How well do first-principles methods describe beta-Na2ThF6?

Lattice constant c
- measured: 3.84 Å (β2-Na2ThF6 type)
- measured: 3.81 Å (β2, hexagonal)
- measured: 3.827 Å (β2, hexagonal)
- calculated, r²SCAN: 3.838 Å
- calculated, HSE: 3.841 Å

Lattice constant a
- measured: 5.99 Å (β2-Na2ThF6 type)
- measured: 5.977 Å (β2, hexagonal)
- calculated, r²SCAN: 5.946 Å
- calculated, HSE: 6.015 Å